DFT results

1. rhombohedral Ca₂PdZn₃ in R3̄m: r2SCAN average DOS within approximately ±0.2 eV of the Fermi level 0.553 states/eV per atom, direction-averaged Drude plasma frequency 5.965 eV, unscreened plasma energy in the basal plane 6.175 eV, ħω_p,c 5.521 eV, bulk resistivity × MFP, directional mean 10.22 10⁻¹⁶ Ω m², bulk resistivity × MFP, basal plane 9.628 10⁻¹⁶ Ω m²
2. Ge3STe5 in P3m1: LDA (remark: doubtful) average DOS within approximately ±0.2 eV of the Fermi level 0.464 states/eV per atom
3. ω-Nb in P6/mmm: revTPSS average DOS within approximately ±0.2 eV of the Fermi level 0.994 states/eV per atom, mean Fermi velocity ⟨vF⟩ 4.500 10⁵ m/s
4. tetragonal HfVAl₆ in P4/mmm: r2SCAN+SOC average DOS within approximately ±0.2 eV of the Fermi level 0.272 states/eV per atom
5. rhombohedral PtF₃ in R3̄c: r2SCAN average DOS within approximately ±0.2 eV of the Fermi level 0.593 states/eV per atom
6. V2MoAu in P4/mmm: vdW-DF-cx average DOS within approximately ±0.2 eV of the Fermi level 1.110 states/eV per atom, mean Fermi velocity ⟨vF⟩ 2.682 10⁵ m/s
7. YAlB in Cmcm: AM05 average DOS within approximately ±0.2 eV of the Fermi level 0.507 states/eV per atom
8. cubic NbPt₂ in Fd3̄m, using the NbCo₂ cell parameters: optB86b-vdW average DOS within approximately ±0.2 eV of the Fermi level 0.774 states/eV per atom
9. tetragonal TiPt₆Pd in P4/mmm, biaxially strained by +2% in the (001) plane: HSE06 average DOS within approximately ±0.2 eV of the Fermi level 0.704 states/eV per atom, mean in-plane stress (negative in compression) 4.378 GPa
10. tetragonal ZrNbCN in P4/mmm: r2SCAN average DOS within approximately ±0.2 eV of the Fermi level 0.362 states/eV per atom, mean Fermi velocity ⟨vF⟩ 7.865 10⁵ m/s, direction-averaged Drude plasma frequency 7.304 eV, unscreened plasma energy in the basal plane 7.345 eV, ħω_p,c 7.221 eV, bulk resistivity × MFP, directional mean 7.634 10⁻¹⁶ Ω m²
11. α-ThSi2-type LaGe2 in I41/amd, +1.5% uniaxial strain along [001], other dimensions held: MS2 (remark: doubtful) average DOS within approximately ±0.2 eV of the Fermi level 0.356 states/eV per atom
12. BeMn3Te4 in P3m1: PBEsol (remark: not the ground state) average DOS within approximately ±0.2 eV of the Fermi level 0.652 states/eV per atom, spin polarisation near the Fermi level -74.52 %, Hill-averaged shear modulus GH 12.61 GPa, Hill-averaged Young's modulus 34.11 GPa, elastic stiffness c11 49.98 GPa, elastic stiffness c12 24.31 GPa
13. ZnSnSbBi in R3m: LDA average DOS within approximately ±0.2 eV of the Fermi level 0.177 states/eV per atom, mean Fermi velocity ⟨vF⟩ 5.833 10⁵ m/s, Hill-averaged shear modulus GH 18.29 GPa, Hill-averaged Young's modulus 48.41 GPa, elastic stiffness c11 74.02 GPa, elastic stiffness c12 39.79 GPa
14. orthorhombic Pd₂Cd₅Cu in Cmmm, using the Pd₂Cd₅Au cell parameters: PBEsol average DOS within approximately ±0.2 eV of the Fermi level 0.333 states/eV per atom
15. orthorhombic Mo₅RuPtAl in Pmm2: r2SCAN average DOS within approximately ±0.2 eV of the Fermi level 0.589 states/eV per atom
16. orthorhombic Ru₄Al₃Ge in Pmmm: r2SCAN average DOS within approximately ±0.2 eV of the Fermi level 0.662 states/eV per atom
17. BaSrF2 in R-3m: r2SCAN average DOS within approximately ±0.2 eV of the Fermi level 0.246 states/eV per atom, mean Fermi velocity ⟨vF⟩ 2.707 10⁵ m/s
18. monoclinic TaW₃ in P2/m: r2SCAN average DOS within approximately ±0.2 eV of the Fermi level 0.322 states/eV per atom, mean Fermi velocity ⟨vF⟩ 7.771 10⁵ m/s, direction-averaged Drude plasma frequency 6.430 eV, bulk resistivity × MFP, directional mean 11.14 10⁻¹⁶ Ω m²
19. CrB-type ScSi, under uniaxial strain of -3% in the [010] direction: WC average DOS within approximately ±0.2 eV of the Fermi level 0.533 states/eV per atom, mean Fermi velocity ⟨vF⟩ 4.209 10⁵ m/s
20. NbRu2 in P-6m2: r2SCAN average DOS within approximately ±0.2 eV of the Fermi level 0.983 states/eV per atom, direction-averaged Drude plasma frequency 5.991 eV, unscreened plasma energy in the basal plane 6.747 eV, ħω_p,c 4.079 eV, bulk resistivity × MFP, directional mean 7.447 10⁻¹⁶ Ω m², bulk resistivity × MFP, basal plane 5.977 10⁻¹⁶ Ω m²
21. orthorhombic TiRh₂ in Cmmm, biaxially strained by +1% in the (001) plane: LDA average DOS within approximately ±0.2 eV of the Fermi level 0.683 states/eV per atom, strain energy 3.009 meV/atom, mean in-plane stress (negative in compression) 3.481 GPa
22. tetragonal Sc₂Ag₃ in I4/mmm, at p = 10 GPa: PBEsol average DOS within approximately ±0.2 eV of the Fermi level 0.640 states/eV per atom
23. tetragonal Nb₂PdNiZn₂In₂ in P4̄m2: r2SCAN+rVV10 average DOS within approximately ±0.2 eV of the Fermi level 0.768 states/eV per atom
24. δ-Ni2Al3 in P-3m1: HSE06 average DOS within approximately ±0.2 eV of the Fermi level 0.212 states/eV per atom